1. clean MgO(100) surface, surface Mg atom (bonded to 5 O, and to O of the adsorbate; 0.1 Å above the adsorbate-free surface's top heavy atom) beside intact adsorbed iPrOH, coverage = 0.71/nm2: r2SCAN+rVV10 shortest Mg–O bond length 2.07 angstrom, Mg-O bond length (max) 2.20 angstrom, d(Mg–O_ads) 2.18 angstrom
2. a-SiO2 with 4.1 surface OH sites per nm², band of the symmetric C-H stretch of CH3 bonded to Si (2 modes per cell) at the reacting site after the step O-H* + SiMe3(OMe) → O-SiMe2(OMe)* + CH4, A_cell = 1.5 nm²: PBEsol (remark: such values missed their lab check in r2SCAN+rVV10; one small patch, and a learned potential made the glass; the product may have lower forms) intensity-weighted band center in the harmonic approximation 2951 1/cm
3. a-Na2Si2O5, one N2 molecule, guest in the most stable position of one cell, its centre 2.44 Å from the nearest atom of the empty glass, nearest guest–host pair N–Na at 2.48 Å: rev-vdW-DF2 on r2SCAN+rVV10 geometries (remark: not checked against measurements; a learned potential made the glass) incorporation energy relative to the isolated gas species (negative if bound) 0.07 eV
4. β-Ga2O3 (C2/m), Ir on Ga's site, charge +1, spin 1/2, on the Ga site with 6 O at a mean 2.00 Å, about Cs symmetry: r2SCAN on HSE06 geometries N↑ − N↓ summed over all Ga atoms 0.01 electrons, N↑ − N↓ summed over all Ir atoms 0.66 electrons, N↑ − N↓ summed over all O atoms 0.33 electrons
5. borosilicate glass (4 B : 15 Si) with a single Mg interstitial, q = +2, mean over supercells: r²SCAN (remark: not checked against measurements; the glass is a bond-switching model) ΔE‡ for 10 Å migration from the lowest-energy site 1.47 eV
6. amorphous gallium zinc oxide with an atomic Ga:Zn ratio of 1:5, O atom (bonded to 3 Zn; 3.19 Å from the defect) at interstitial H (charge -1; as H on metal; nearest metals Zn at 1.6 Å, Zn at 1.8 Å, Zn at 3.1 Å, Zn at 3.2 Å and Ga at 3.3 Å): r²SCAN (remark: such values missed their lab check; a learned potential made the glass; usually not the lowest form at this charge) ¹⁷O quadrupole coupling C_Q (eQV_zz/h) 4.92 MHz, quadrupolar asymmetry 0.40
7. a shorted capacitor of polar (Pca21) Hf0.5Zr0.5O2 (001) between Si-ended CoSi2(001) electrodes, 8 cation planes thick, ordered alloy, fluorite-type CoSi2 strained to fit the film, abrupt single-domain model, polarization counted from cubic fluorite, with 1/2 O removed and 1/2 F added for each outermost cation at its top interface, polarized away from the top interface: RPBE on r2SCAN+rVV10 geometries (remark: not checked against measurements; the electrode is strained by up to 5.1%) top-interface n-type SBH change from its stoichiometric value -0.34 eV
8. theta-Al2O3 (C2/m, No. 12), F_{O}–V_{O} center, charge 0, spin 1/2, on the O site with 3 Al at a mean 1.83 Å and the O site with 3 Al at a mean 1.79 Å, about C1 symmetry, nucleus: O with 3 Al at 1.75 to 1.89 Å, 3.09 Å from the atom with the most spin: r2SCAN on HSE06 geometries (remark: in a test radical the isotropic part was over 25% off the all-electron value) isotropic part of the ¹⁷O hyperfine tensor -39.4 MHz, ¹⁷O dipolar hyperfine coupling T (A∥ = a_iso + 2T) -4.80 MHz
9. Zn4SeS3 (P-43m, No. 215), N_{i}, chemically ordered alloy: r2SCAN with HSE06 band edges (remark: a lower state may be missing; the host's gap may be too narrow) trap level Et − Ev (0/+1) 1.01 eV, trap depth Ec − Et (0/+1) 2.02 eV, trap level Et − Ev (-1/0) 2.09 eV, trap depth Ec − Et (-1/0) 0.94 eV
10. Ta substituting for Ni at the coincidence interface of NiAl(110) with bcc Ta(110), one solute atom per 0.70 nm², matched at 2:3 surface cells, rotated by 0°, Ta strained by 0.1% and 0.1%: r²SCAN (remark: not checked against measurements; an idealized interface, with no sites tried inside the Ta) E_seg,min (from a substitutional site in bulk NiAl, negative if bound) -1.21 eV
11. clean ZnO(10-10) surface (wurtzite, B4), reaction SiCl3* → SiCl2* + Cl* (further dissociation; following Si2Cl6 → SiCl3* + SiCl3*; the grafted Si is bonded to one O of the surface; SiCl3 = trichlorosilyl), lateral cell area of 1.34 nm²: transition-state theory on rev-vdW-DF2//r2SCAN+rVV10 (remark: not checked against measurements) log k (base 10, s⁻¹), 100 °C 7.1, log k (base 10, s⁻¹), 200 °C 8.2, log k (base 10, s⁻¹), 300 °C 9.0, log k (base 10, s⁻¹), 400 °C 9.5
12. m-HfO2, In_{Hf}–H_{i} center, net spin moment: 0 μB for charge 0, 1 μB for charge -1: DD-r2SCAN (remark: one charge is never the lowest (negative U); such values missed their lab check) E_opt (vertical), electron photoionization to the conduction band from charge -1 1.57 eV
13. first transition state of H2O2-mediated Y-O bond cleavage in the Y2O3 cluster model YCl2(H2O)-OY(OH)2(H2O) in water, keeping the O-O bond of H2O2 intact, 3 further explicit waters, etchant at 1 mol/L, a path on which the metal first binds the new group; at this point: Y-O forms: B3LYP-D4/C-PCM modulus of the imaginary frequency ωi 114 1/cm, Y-O distance (forming bond) 2.781 angstrom, forming bond–leaving group bond angle 69 °
14. Cl diffusion along the (10-12)[1-210] symmetric tilt grain boundary in hcp Ru: r²SCAN (remark: this method missed its lab check) Q along [1-210] (formation + migration) 2.03 eV, Q along [10-1-1] (formation + migration) 3.43 eV, activation energy difference relative to bulk diffusion, along the easiest direction -1.98 eV, ΔQ + E_seg for the direction of lowest activation energy, with ΔQ = Qgb − Q_bulk -3.01 eV
15. amorphous Si3N4 with 4.3 NH2 and 4.3 NH per nm², etch step (*N)3Si(NH2) + HCl(g) → (*N)3SiCl + NH3(g) (HCl replacing NH2), at the Si that starts bonded to N at 1.72, N at 1.75, N at 1.77 and N at 1.77 Å, whose 1.72 Å bond breaks, 1.16 nm² cell: rev-vdW-DF2//r2SCAN+rVV10 (remark: r2SCAN+rVV10 missed its lab check on barriers; a higher saddle may lie on the way; its edge-sharing tetrahedra may be unusually reactive; one patch of a glass that a learned potential made; one site of one small amorphous model; the saddle covers only a later part of the step; the saddle covers only part of the step; the surface is metastable, as it has a lower form) backward barrier from the surface-bound products 1.36 eV
16. underdense amorphous InGaZnO4 of density 5.24 g/cm³, Zn atom (with a share of the trapped electrons; neighbours O at 2.05, 2.05 and 2.08 Å; nearest metal Ga at 2.59 Å; 1.52 Å from the defect) at an O vacancy with one H 2.4 Å away (charge -1; as H on metal; the missing O was bonded to 1 Ga and 2 Zn; the metals nearest to the vacant site are Zn at 1.5 Å, Ga at 1.6 Å, Zn at 1.6 Å, Zn at 3.5 Å and Ga at 3.6 Å): LAK on r2SCAN geometries (remark: such values missed their lab check; a learned potential made the glass; metals trap two of the electrons, and in HSE06 such forms are almost never as stable as charge +1) ⁶⁷Zn C_Q -18.1 MHz, quadrupolar asymmetry 0.19